Simulation summary

Task: estimate the r²SCAN result for Pb₇S₅Se₂ (R3̄m) (under an applied pressure of 4 GPa).
Answer: cell length a 4.178 Å, c 71.60 Å, ρ 8.139 g/cm³, avg. NN distance rNN 2.948 Å, smallest first-neighbour distance of sulfur 2.930 Å and d_max from S to its first coordination shell 2.934 Å

Task: estimate the GGA-PBEsol result for YSnGe (P6₃/mmc).
Answer: heat of formation -0.43 eV atom⁻¹